Calculated properties

AlInCu2O4 [P-3m1, #164]
functional: PBEsol
remark: doubtful
hole effective mass m_h* harmonically averaged over directions: 3.211 m_0

(110)-oriented CoFeTaSc surface [P4mm, #99], 8.7 Å thick film
functional: LDA
remark: doubtful: it includes the strain energy of another functional's geometry
specific surface energy: 2.16 J m⁻²